Computed values

| Compound | Case | Method | Remark | Ligand-uptake reaction energy [eV] |
|---|---|---|---|---|
| F-covered amorphous Al₂O₃ (7.2 F atoms/nm²) | reaction AlCl2* + F* + HCl(g) → AlCl3* + HF(g) at a top Al atom (originally bonded to 2 O and 2 F), 1.11 nm² cell | HSE06-D3(BJ)//r2SCAN+rVV10 | not checked against measurements; a state may be metastable; one patch of a glass that a learned potential made; the surface is metastable, as it has a lower form | 1.11 |
| α-AlF₃(01-12) carrying one AlF₃ adspecies | reaction AlCl* + F* + SiCl4(g) → AlCl2* + SiFCl3(g) at the added Al atom (originally bonded to 5 F), 1.92 nm² cell | rev-vdW-DF2//r2SCAN+rVV10 | not checked against measurements; a state may be metastable | -0.08 |
| bare (111) facet of bixbyite-structured In₂O₃ | reaction InCl3* + pyridine(g) → InCl3(py)* (py = pyridine) at a top In atom (originally bonded to 5 O), 1.78 nm² cell | RPBE//r2SCAN+rVV10 | not checked against measurements; a state may be metastable; the last uptake includes an O atom's return to its site | -0.67 |
| α-cristobalite SiO₂(101) with an F coverage of 4.9 nm⁻² | reaction Si* + F* + Hhfac(g) → Si(hfac)* + HF(g) at a top Si atom (originally bonded to 3 O and 1 F), 1.63 nm² cell | ωB97M-V//r2SCAN+rVV10 | not checked against measurements | 0.48 |
| amorphous-state HfF₄ | reaction Hf* + TMEDA(g) → Hf(TMEDA)* (TMEDA = tetramethylethylenediamine) at a top Hf atom (originally bonded to 6 F), 1.39 nm² cell | ωB97M-V//r2SCAN+rVV10 | not checked against measurements; one site of one small amorphous model | -2.46 |
| β-ZrF4(100) | reaction ZrI3* + F* + HI(g) → ZrI4* + HF(g) at a top Zr atom (originally bonded to 6 F), 1.54 nm² cell | rev-vdW-DF2//r2SCAN+rVV10 | not checked against measurements | 0.75 |
| LaF₃ (0001) | reaction La* + F* + Zn(C2H5)2(g) → La(C2H5)* + ZnF(C2H5)(g) at a top La atom (originally bonded to 9 F), 1.33 nm² cell | HSE06-D3(BJ)//r2SCAN+rVV10 | not checked against measurements | 1.63 |
| bare wurtzite ZnO(10-10) | reaction ZnCl2* + N2H4(g) → ZnCl2(N2H4)* at a top Zn atom (originally bonded to 3 O), 1.34 nm² cell | ωB97M-V//r2SCAN+rVV10 | not checked against measurements; a state may be metastable | -1.75 |
| fluorinated β-Ga2O3(010), with 11.6 F per nm² | reaction Ga* + NH3(g) → Ga(NH3)* at a top Ga atom (originally bonded to 3 F and 2 O), 1.37 nm² cell | RPBE//r2SCAN+rVV10 | not checked against measurements; the surface is metastable, as it has a lower form | -1.46 |
| ScF₃(100) (5-fold-coordinated site) | reaction ScBr2* + F* + HBr(g) → ScBr3* + HF(g) at a top Sc atom (originally bonded to 5 F), 1.62 nm² cell | RPBE//r2SCAN+rVV10 | not checked against measurements; a state may be metastable | 1.12 |
| amorphous AlOF | reaction Al* + F* + SiI4(g) → AlI* + SiFI3(g) at a top Al atom (originally bonded to 4 F and 2 O), in a rebuilt form of the surface, 1.39 nm² cell | HSE06-D3(BJ)//r2SCAN+rVV10 | not checked against measurements; one site of one small amorphous model | -0.33 |
| fluorinated m-ZrO₂(-111) with 18.0 F/nm² | reaction Zr(hfac)3* + F* + Hhfac(g) → Zr(hfac)4* + HF(g) at a top Zr atom (originally bonded to already come out onto the surface, 6.4 Å from its site, and has 6 F), in a rebuilt form of the surface, 1.33 nm² cell | r2SCAN+rVV10 | not checked against measurements; crowded by its periodic images; the surface has many rebuilt forms, and lower ones may exist; the surface is metastable, as it has a lower form | 0.65 |
| F-covered amorphous HfO₂ (6.7 F atoms/nm²) | reaction Hf(hfac)2* + F* + Hhfac(g) → Hf(hfac)3* + HF(g) at a top Hf atom (originally bonded to 5 F and 1 O), 1.19 nm² cell | r2SCAN+rVV10 | not checked against measurements; a state may be metastable; crowded by its periodic images; one patch of a glass that a learned potential made; the surface is metastable, as it has a lower form | -0.03 |
| fluorinated anatase TiO₂(101) with an F coverage of 10.3 nm⁻² | reaction Ti* + F* + CH4(g) → Ti(CH3)* + HF(g) at a top Ti atom (originally bonded to 4 O and 2 F), 1.16 nm² cell | rev-vdW-DF2//r2SCAN+rVV10 | not checked against measurements; a state may be metastable | 1.96 |
| amorphous ZrF4 | reaction Zr* + F* + HCl(g) → ZrCl* + HF(g) at a top Zr atom (originally bonded to 6 F), 1.39 nm² cell | RPBE//r2SCAN+rVV10 | not checked against measurements; one site of one small amorphous model | 0.34 |
| bare rutile SnO2(110) | reaction Sn* + CH3OH(g) → Sn(OCH3)* + H* (on O) at a top Sn atom (originally bonded to 5 O), 1.29 nm² cell | ωB97M-V//r2SCAN+rVV10 | not checked against measurements; sensitive to the slab's thickness | -2.11 |